reaction Ir(CH2CHCHCH2)(Cp)* → Ir(cyclo[CCHCHCHCH])(CH2CHCHCH2)* + H* on Ir(111) precovered with 5.6 NH per nm², 1.61 nm² cell | RPBE//rev-vdW-DF2 (remark: the layer has a lower arrangement that the search missed; counts from the reactant's rearranged layer; the top may be too high, as its layer is in a higher form than the reactant's; the search may have missed a lower arrangement of the layer; any barrier to entering the layer is left out) | apparent activation energy relative to the gas-phase reactant: 1.36 eV
H transfer to the surface (Si3H8* → SiH3SiH2SiH2* + H*) on the Si-terminated Mo3Si(110) slab with a preadsorbed F layer of 14.8 atoms nm⁻², 1.35 nm² cell | RPBE//rev-vdW-DF2 (remark: the layer has a lower arrangement that the search missed; the surface itself rearranges; counts from the reactant's rearranged layer; the top may be too high, as its layer is in a higher form than the reactant's; may include a further rebuilding of the surface; any barrier to entering the layer is left out) | apparent activation energy relative to the gas-phase reactant: 1.58 eV